Simulation summary

bare InP(110), N atom (bonded to 2 C and Hf, and to In of the surface; one of 2 alike) of intact adsorbed Hf(NMe2)4, coverage 0.68 per nm²
functional: PBEsol ΔSCF on r²SCAN+rVV10 geometries
remark: not checked against measurements
N 1s XPS chemical shift vs. N bonded to 2 C and one Hf in gaseous tetrakis(dimethylamido)hafnium: 0.38 eV